Simulation summary

Within r2SCAN+rVV10, the reaction Si3H8(g) → SiH(SiH3)2* + H* (dissociative adsorption) at the two atoms of one dimer (bare Si and bare Si) on otherwise Cl-covered Si(001)-2×1 (2.36 nm² cell) is found to have a ZPE correction to the activation energy relative to the adsorbed state of -0.04 eV, a zero-point energy of the transition state relative to that of the isolated reactants of 0.00 eV, a ΔZPE of adsorption prior to reaction of 0.04 eV and a zero-point correction to the reaction energy (from the separated reactants to the product) of 0.07 eV.